DFT results

formula; space group; case; method; remark; result; measured
Hf2Ga; I4/mcm; (101) surface, ending in Hf over Ga; r²SCAN; -; work function 3.7 eV; -
AlAs; -; Si_Al–Te_As complex; HSE06; -; "transition level above valence band (+2/0) 1.30 eV; transition level below conduction band (+2/0) 0.79 eV"; -
MgGeAs2; I-42d; As vacancy; DD-RSH-CAM; -; "transition level above valence band (0/-1) 0.78 eV; transition level below conduction band (0/-1) 0.94 eV"; -
CaAuZnSi₂; I4̄m2; (101) face, outermost layer half a layer of Ca, subsurface Au and, on the other side, outermost layer half a layer of Ca, subsurface Zn; r²SCAN; -; "mean surface energy 1.02 J/m²; mean tensile surface stress averaged over directions 0.7 N/m"; -
MnTaV2O8; Cmmm; -; r²SCAN; -; "sizes of spin moments (with spin-orbit coupling, Mn) 3.30 μB; sizes of spin moments (with spin-orbit coupling, V) 0.90 μB; net spin moment (with spin-orbit coupling) 6.00 μB per formula unit"; -
monoclinic AlNbO₄; C2/m; Tb_Nb; HSE06; 4f levels left out; "transition level above valence band (0/-1) 2.50 eV; transition level below conduction band (0/-1) 2.17 eV; transition level above valence band (-1/-2) 2.61 eV; transition level below conduction band (-1/-2) 2.06 eV"; -
LuPd₂Si₂; I4/mmm; (101) face, outermost layer Lu, subsurface Pd and, on the other side, outermost layer Pd, subsurface Si; r²SCAN; -; "mean surface energy 1.65 J/m²; mean tensile surface stress averaged over directions 0.6 N/m"; -
Al₂Sn(BO₃)₂F₂; I4₁/amd; Sb_Sn; HSE06; further charges may be stable; "transition level above valence band (-2/-3) 4.97 eV; transition level below conduction band (-2/-3) 0.36 eV"; -
Ba₂P₂TeO₉; P1̄; K_Ba, atomic position 2i: 0.37, 0.81, 0.42; r²SCAN with HSE06 band edges; further charges may be stable; "transition level above valence band (0/-1) 1.49 eV; transition level below conduction band (0/-1) 3.67 eV"; -
RhAs₂; P2₁/c; Se_As, at (0.34, 0.63, 0.13) on a 4e lattice site; r²SCAN with HSE06 band edges; further charges may be stable; "transition level above valence band (+1/0) 0.71 eV; transition level below conduction band (+1/0) 0.01 eV"; -
Zn2In2Se5; R3m; -; r²SCAN+rVV10; -; "exfoliation energy 47.0 meV/Å²; exfoliation energy 73 meV/atom; exfoliation energy from a better stacking 50.7 meV/Å²; layer states at Fermi level 0.17 per eV per atom; layer band overlap 0.28 eV"; -
Ag2InAlSe4; I-4; (110) surface, ending in Se over AgIn and, on the other side, ending in AgAlSe2 over Se; r²SCAN+rVV10; -; "mean surface energy 0.50 J/m²; mean tensile surface stress averaged over directions 0.7 N/m"; -
BiCuMgS₃; P2₁/m; (100) face, outermost layer S, subsurface Mg, from the bulk band edges; r²SCAN; -; ionization energy 4.7 eV; -
BaCu₂P₄; Fddd; neutral V_Ba, μ_Ba at the Ba-rich limit; r²SCAN; -; "unrelaxed formation energy 3.99 eV; change of net moment 0.0 μB"; -
monoclinic Ga₂O₃; -; F_O–N_O complex; r²SCAN; F_O–N_O(+4) may not be converged; binding energy (positive if they attract) (F_O(+1) + N_O(+3) → F_O–N_O(+4)) -1.15 eV; -
Ag₂BeSnS₄; I4̄; V_Sn; HSE06; further charges may be stable; "transition level above valence band (+2/+1) 0.57 eV; transition level below conduction band (+2/+1) 1.51 eV; transition level above valence band (+1/0) 1.11 eV; transition level below conduction band (+1/0) 0.97 eV; transition level above valence band (0/-2) 1.31 eV; transition level below conduction band (0/-2) 0.77 eV"; -
K₂NiO₂; I4/mmm; (101) face, outermost layer K, subsurface O; r²SCAN+U; -; outer atoms move out from slab middle (K) -0.18 Å; -
C₂H₄O₆P₂Sn₂; P2₁/c; (111̄) face, outermost layer Sn (out of SnC), subsurface O, O, half a layer of O, P, HO, Sn, H, H₂PO₂, C (out of SnC) and C; r²SCAN+rVV10; -; outer atoms move out from slab middle (Sn) -0.85 Å; -
hexagonal diamond Si; P63/mmc; (10-11) surface, ending in Si over Si; r²SCAN; -; "mean surface energy 1.59 J/m²; mean tensile surface stress averaged over directions 0.8 N/m"; Si (Fd-3m): surface energy 1.24 J/m² (single crystal, solid-vapour)
baddeleyite (ZrO₂); -; Sc_Zr–Si_Zr complex; HSE06; the host may rearrange around Sc_Zr–Si_Zr(+1); net spin moment (charge +1) 2 μB; -
V₂O₃(OH)₂; C2/m; -; r²SCAN+U+rVV10; -; "layer electron affinity 4.43 eV; layer net moment 2 μB per formula unit; layer thickness between outermost nuclei 4.80 Å; layer spacing in the crystal 4.91 Å; shortest contact between layers 1.60 Å"; -
orthorhombic LaGaO3; Pnma; Mg on La's site; r²SCAN with HSE06 band edges; -; "transition level above valence band (+1/-1) 0.86 eV; transition level below conduction band (+1/-1) 4.56 eV"; -
ZnTe; -; Taᵢ; HSE06; -; emission width at 300 K (hole capture at charge +1) 0.28 eV; -
CuGa3As2Te2; P-4m2; Ga on Cu's site, in the growth that favours it most; r²SCAN+rVV10 with HSE06 band edges; further charges may be stable; formation energy with Fermi level in mid gap 1.23 eV; -